First-principles data

Pd3In (space group #221), Cr_In center, substitution level 1/8 by r²SCAN (remark: doubtful) -> net spin moment of the cell 2.682 μB